Simulation summary

formula & system & functional & remark & initial-state Ga 1s binding energy relative to the average for gallium in the defect-free film [eV] & Ga 1s binding energy shift in the initial-state approximation, relative to the same atom without the defect [eV] \\
\hline
amorphous InGaZnO4 of low density (5.53 g/cm³) & Ga atom (neighbours O at 1.83, 1.83 and 1.86 Å; H at 1.67 Å; nearest metal In at 3.02 Å; 1.67 Å from the defect) at an O vacancy holding one H (charge +1; as H on metal; the missing O was bonded to 2 In, 1 Ga and 1 Zn; nearest metals Ga at 1.7 Å, Zn at 2.0 Å, In at 2.6 Å, In at 2.9 Å and Ga at 3.2 Å) & DFT (r2SCAN) & not checked against measurements; a learned potential made the glass; without the cell's charged background, about 0.2 eV higher per unit of positive charge; with the core hole its sign may differ & 0.78 & 0.51 \\